First-principles data

r²SCAN gives F on an interstitial site of the Al-terminated θ-CuAl₂(001) / Ta-terminated WC-type TaN(0001) coincidence interface (solute coverage 1 atom per 1.08 nm², 3:15 coincidence cell, 15° rotation, TaN strained 0.1% and -3.7%) (remark: not checked against measurements; an idealized interface, with no sites tried inside the TaN) a segregation energy for the energetically preferred site, interstitial solute in bulk CuAl₂ as reference (negative = stable segregation) of -0.66 eV.